ferroelectric orthorhombic (Pca2_1) Hf0.5Zr0.5O2(111) sandwiched between short-circuited Rh(111) electrodes, 6 cation planes thick, ordered alloy, fcc Rh strained to fit the film, abrupt single-domain model, polarization counted from cubic fluorite, with 1/2 N added for each outermost cation at its top interface, at the top electrode by PBEsol on r²SCAN+rVV10 geometries (remark: the same calculation in r2SCAN+rVV10 missed its lab check; includes any change in the interface's bonding) => change in electron Schottky barrier height on polarization reversal (P away from minus toward the electrode) 0.32 eV
ferroelectric o-phase (Pca21) Hf0.5Zr0.5O2 (001) layer between two grounded Ti-terminated TiN (111) contacts, 8 cation planes thick, ordered alloy, rock-salt TiN strained to fit the film, abrupt single-domain model, polarization counted from cubic fluorite, with Ta in place of all the outermost cations and 1/2 O added for each outermost cation at its top interface, at the bottom electrode by r²SCAN+rVV10 (remark: this method missed its lab check; includes any change in the interface's bonding) => change in electron Schottky barrier height on polarization reversal (P away from minus toward the electrode) 0.56 eV, λ_eff of the electrode/film interface 0.050 Å
Mo/o-Hf0.5Zr0.5O2/Mo stack in short circuit ((001)-oriented Pca2_1 film, (110)-oriented metal), 8 cation planes thick, ordered alloy, bcc Mo strained to fit the film, abrupt single-domain model, polarization counted from cubic fluorite, with 1/2 H added for each outermost cation at its top interface, at the top electrode by PBEsol with a finer k-mesh on r²SCAN+rVV10 geometries (remark: the same calculation in r2SCAN+rVV10 missed its lab check; includes any change in the interface's bonding) => change in electron Schottky barrier height on polarization reversal (P away from minus toward the electrode) -0.40 eV
W/o-Hf0.5Zr0.5O2/W stack in short circuit ((001)-oriented Pca2_1 film, (110)-oriented metal), 8 cation planes thick, ordered alloy, bcc W strained to fit the film, abrupt single-domain model, polarization counted from cubic fluorite, with 1/2 N added for each outermost cation at its top interface, at the top electrode by r²SCAN+rVV10 (remark: this method missed its lab check; includes any change in the interface's bonding) => change in electron Schottky barrier height on polarization reversal (P away from minus toward the electrode) -0.22 eV, λ_eff of the electrode/film interface -0.016 Å